DFT results

## AuGaTe2 [C2/m]
GGA-PBE results
mean distance from the Te site to its 5 nearest neighbours: 2.920 Å